DFT results

| formula | space group | system | method | distance from the Ag atom to its nearest neighbour, S (charge -2) [Å] | displacement of the Ag atom from the lattice site (charge -2) [Å] | distance from the Ag atom to its nearest neighbour, S (charge -4) [Å] | displacement of the Ag atom from the lattice site (charge -4) [Å] |
|---|---|---|---|---|---|---|---|
| stibnite Sb2S3 | Pnma | Ag on Sb's site, on the 4c site with 6 S neighbours at a mean 2.84 Å | r2SCAN+rVV10 | 2.55 | 0.64 | 2.44 | 1.30 |